First-principles data

Formula	Symmetry	Case	Method	Remark	Ionization potential (IP) [eV]
SbVO4	P2_1/c, #14	(001) face, slab thickness = 10.3 Å	HISS	not the ground state	6.46
In4GaP5	I-4, #82	(100) face, slab thickness = 9.1 Å	optB88-vdW	-	4.48